Computed values

With DFT (r2SCAN), we obtain for Ta2MnPd9 [P4/mmm] an elastic constant C13 of 153.6 GPa, an elastic constant C33 of 274.8 GPa, an elastic constant C44 of 109.5 GPa, a largest on-site spin moment of 4.441 μ_B, a VRH Poisson's ratio of 0.305 and a polycrystalline P-wave velocity of 5.022 km s⁻¹.
With DFT (LDA), we obtain for FePdNi6 [P4/mmm] an elastic constant C13 of 204.7 GPa, an elastic constant C33 of 324.6 GPa, an elastic constant C44 of 146.2 GPa, a largest on-site spin moment of 2.704 μ_B, a magnetocrystalline anisotropy energy (MAE, easy axis positive) of -0.040 meV/atom and a magnetocrystalline anisotropy energy per unit volume (positive values favor an easy axis) of -0.601 MJ/m³.
Calculations on CuFeBi [P4/nmm] with DFT (r2SCAN) yield an elastic constant C13 of 55.03 GPa, an elastic constant C33 of 78.11 GPa, an elastic constant C44 of 40.13 GPa, a largest on-site spin moment of 2.954 μ_B, an orbital magnetic moment of the most magnetic element of 0.098 μ_B and a VRH Poisson's ratio of 0.304.
With DFT (r2SCAN), we obtain for MgPbSnSe3 [P3m1] an elastic constant C13 of 41.39 GPa, an elastic constant C33 of 90.65 GPa, an elastic constant C44 of 38.76 GPa, a VRH Poisson's ratio of 0.279, a polycrystalline P-wave velocity of 3.901 km s⁻¹ and a transverse sound velocity vt of the polycrystalline aggregate of 2.160 km s⁻¹.
With hybrid DFT (HSE06), we obtain for Nb2Rh2GaBi [I-42d] an elastic constant C13 of 128.8 GPa, an elastic constant C33 of 247.3 GPa, an elastic constant C44 of 74.25 GPa, a VRH Poisson's ratio of 0.322, a polycrystalline P-wave velocity of 5.155 km s⁻¹ and a transverse sound velocity vt of the polycrystalline aggregate of 2.640 km s⁻¹.
With hybrid DFT (HSE06), we obtain for CaCu2Al [R-3m] an elastic constant C13 of 16.92 GPa, an elastic constant C33 of 77.52 GPa, an elastic constant C44 of 17.55 GPa, a VRH Poisson's ratio of 0.254, a polycrystalline P-wave velocity of 4.917 km s⁻¹ and a transverse sound velocity vt of the polycrystalline aggregate of 2.823 km s⁻¹.
With DFT (r2SCAN), we obtain for Ni2CuSn [P4/mmm] an elastic constant C13 of 143.2 GPa, an elastic constant C33 of 217.1 GPa, an elastic constant C44 of 87.98 GPa, a VRH Poisson's ratio of 0.326, a polycrystalline P-wave velocity of 5.155 km s⁻¹ and a transverse sound velocity vt of the polycrystalline aggregate of 2.621 km s⁻¹.
With DFT (PBEsol), we obtain for AlB2-type TaB2 [P6/mmm] an elastic constant C13 of 210.0 GPa, an elastic constant C33 of 485.0 GPa, an elastic constant C44 of 227.4 GPa, a VRH Poisson's ratio of 0.230, a polycrystalline P-wave velocity of 6.961 km s⁻¹ and a transverse sound velocity vt of the polycrystalline aggregate of 4.121 km s⁻¹.